Q: What does DFT (r2SCAN) give for a C interstitial defect (C_i) in ferroelectric lithium tantalate?
A: The shortest C–O bond length, q = +4 is 1.28 Å, the shortest C–O bond length, q = +2 is 1.43 Å, the shortest C–O bond length, q = 0 is 1.27 Å, the shortest C–O bond length, q = -1 is 1.34 Å and the shortest C–O bond length, q = -2 is 1.36 Å.